Simulation summary

crystal; case; method; remark; result
ligand exchange reaction [Ru(H2O)6]²⁺ + C2H3N3 → [Ru(C2H3N3)(H2O)5]²⁺ + H2O in water; ligand, in any protonation state: 1,2,4-triazole; r2SCAN-D4/SMD//B3LYP-D4 with 12 explicit outer waters; "the same calculation in ωB97M-V/SMD missed its lab check; the method's mean absolute error on like measurements is 1.9 log units; a structure keeps a stray imaginary mode"; log stability constant (log₁₀ K) at 25 °C 10.7
ligand exchange reaction [Fe(NH3)3(H2O)3]²⁺ + NH3 → [Fe(NH3)4(H2O)2]²⁺ + H2O in water; -; PBE0-D3(BJ)/SMD//B3LYP-D4 with no outer waters; "the same calculation in ωB97M-V/SMD missed its lab check; the method's mean absolute error on like measurements is 8.8 log units; a species may have a lower form"; log stability constant (log₁₀ K) at 25 °C 3.5
solution-phase equilibrium C6H4O2²⁻ + [Zn(H2O)6]²⁺ ⇌ [Zn(C6H4O2)(H2O)4]⁰ + 2 H2O (solvent: water); ligand, in any protonation state: catecholate; r2SCAN-D4/SMD//B3LYP-D4 with 12 explicit outer waters; "the same calculation in ωB97M-V/SMD missed its lab check; the method's mean absolute error on like measurements is 1.9 log units"; log stability constant (log₁₀ K) at 25 °C 11.6
aqueous-phase conversion of [In(H2O)6]³⁺ to [In(C2H8N2)(H2O)4]³⁺ by uptake of neutral C2H8N2 and loss of 2 H2O; ligand, in any protonation state: ethylenediamine; PBE0-D3(BJ)/SMD//B3LYP-D4 with no outer waters; "the same calculation in ωB97M-V/SMD missed its lab check; the method's mean absolute error on like measurements is 8.8 log units"; log stability constant (log₁₀ K) at 25 °C 18.3
formation of [Cu(H2PO4)2(H2O)4] from [Cu(H2PO4)(H2O)5]⁺ and H2PO4⁻ in aqueous solution with loss of H2O; ligand, in any protonation state: phosphate; PBE0-D3(BJ)/SMD//B3LYP-D4 with no outer waters; "the same calculation in ωB97M-V/SMD missed its lab check; the method's mean absolute error on like measurements is 8.8 log units"; log stability constant (log₁₀ K) at 25 °C 8.4
displacement of 2 H2O from aqueous [Cd(H2O)7]²⁺ by C6H5O7³⁻ to form [Cd(C6H5O7)(H2O)5]⁻; ligand, in any protonation state: citrate; ωB97M-V/SMD//B3LYP-D4 with no outer waters; "this method missed its lab check; the method's mean absolute error on like measurements is 8.1 log units"; "log stability constant (log₁₀ K) at 25 °C 15.2; standard Gibbs free energy change for the reaction at 25 °C -86.9 kJ/mol"
reaction of [Cu(H2O)6]²⁺ with C2H7NO in water to give [Cu(C2H7NO)(H2O)4]²⁺ and 2 H2O; ligand, in any protonation state: ethanolamine; ωB97M-V/SMD//B3LYP-D4 with 12 explicit outer waters; "this method missed its lab check; the method's mean absolute error on like measurements is 1.8 log units"; "log stability constant (log₁₀ K) at 25 °C 7.7; standard Gibbs free energy change for the reaction at 25 °C -44.0 kJ/mol"
complex formation in aqueous solution according to [Cu(NH2OH)(H2O)3]⁺ + NH2OH ⇄ [Cu(NH2OH)2(H2O)]⁺ + 2 H2O; ligand, in any protonation state: hydroxylamine; DLPNO-CCSD(T)/CBS//B3LYP-D4 plus ωB97M-V/SMD solvation with no outer waters; "the same calculation in ωB97M-V/SMD missed its lab check; the method's mean absolute error on like measurements is 9.5 log units"; log stability constant (log₁₀ K) at 25 °C 6.8
the aqueous equilibrium [Ga(H3SiO4)(H2O)5]²⁺ + H3SiO4⁻ ⇌ [Ga(H3SiO4)2(H2O)4]⁺ + H2O; ligand, in any protonation state: silicate; PBE0-D3(BJ)/SMD//B3LYP-D4 with 12 explicit outer waters; "the same calculation in ωB97M-V/SMD missed its lab check; the method's mean absolute error on like measurements is 2.2 log units"; log stability constant (log₁₀ K) at 25 °C 5.0
reaction of [Sc(HO2)(H2O)5]²⁺ with HO2⁻ in water to give [Sc(HO2)2(H2O)4]⁺ and H2O; ligand, in any protonation state: peroxide; ωB97M-V/C-PCM//B3LYP-D4 with no outer waters; the same calculation in ωB97M-V/SMD missed its lab check; log stability constant (log₁₀ K) at 25 °C 22.0
aqueous equilibrium [Sn(H2O)6]⁴⁺ + F⁻ ⇌ [SnF(H2O)5]³⁺ + H2O; -; ωB97M-V/C-PCM//B3LYP-D4 with no outer waters; the same calculation in ωB97M-V/SMD missed its lab check; log stability constant (log₁₀ K) at 25 °C 42.1
aqueous complexation reaction [Au(NH3)(H2O)3]3+ + NH3 = [Au(NH3)2(H2O)2]3+ + H2O; -; ωB97M-V/SMD//B3LYP-D4 with 12 explicit outer waters plus a DLPNO-CCSD(T) correction found without them; "the same calculation in ωB97M-V/SMD missed its lab check; the method's mean absolute error on like measurements is 2.3 log units; a structure keeps a stray imaginary mode"; log stability constant (log₁₀ K) at 25 °C 13.7
aqueous-phase conversion of [Ga(H2O)6]³⁺ to [Ga(C2H8N2)(H2O)4]³⁺ by uptake of neutral C2H8N2 and loss of 2 H2O; ligand, in any protonation state: ethylenediamine; PBE0-D3(BJ)/SMD//B3LYP-D4 with no outer waters; "the same calculation in ωB97M-V/SMD missed its lab check; the method's mean absolute error on like measurements is 8.8 log units"; log stability constant (log₁₀ K) at 25 °C 19.4
conversion of aqueous [Hg(H2O)6]²⁺ to [Hg(C3H4N2)(OH)(H2O)]⁺ with uptake of one C3H3N2⁻ and loss of 4 H2O; ligand, in any protonation state: imidazole; PBE0-D3(BJ)/SMD//B3LYP-D4 with no outer waters; "the same calculation in ωB97M-V/SMD missed its lab check; the method's mean absolute error on like measurements is 8.8 log units"; log stability constant (log₁₀ K) at 25 °C 33.9
reaction of [Co(H2O)6]²⁺ with NCS⁻ in water to give [Co(NCS)(H2O)5]⁺ and H2O; ligand, in any protonation state: thiocyanate; PBE0-D3(BJ)/SMD//B3LYP-D4 with no outer waters; "the same calculation in ωB97M-V/SMD missed its lab check; the method's mean absolute error on like measurements is 8.8 log units"; log stability constant (log₁₀ K) at 25 °C 6.6
aqueous complexation reaction [Ga(NH2OH)(H2O)5]3+ + NH2OH = [Ga(NH2OH)2(H2O)4]3+ + H2O; ligand, in any protonation state: hydroxylamine; ωB97M-V/C-PCM//B3LYP-D4 with no outer waters; the same calculation in ωB97M-V/SMD missed its lab check; log stability constant (log₁₀ K) at 25 °C 7.4